Simulation summary

orthorhombic Hf2 Nb1 Pd15 Si3 (Cmmm, No. 65)
functional: DFT-r2SCAN
crystal density: 10.90 g/cm³
average nearest-neighbor distance: 2.552 Å
unit cell dimension a: 5.610 Å
unit-cell edge length b: 16.87 Å
c-axis length: 6.863 Å
average nearest-neighbor distance around Nb (CN = 12): 2.796 Å

Se1 Sn2 Te2, phosphorus substitutional on selenium (P_{Se}) in a sheet, 1-in-7 replacement
functional: DFT-PBEsol
work function Φ: 4.82 eV

Mg2RhSi (P63/mmc), neutral Si vacancy, 32-atom cell
functional: DFT-PBEsol
remark: doubtful
electronic density of states near the Fermi level (within about 0.4 eV): 0.321 states/eV per atom

Hf2ZrTiSe8 (C2/m), sheet, 2 layers
functional: HSE12s
calculated direct gap E_g,dir: 0.822 eV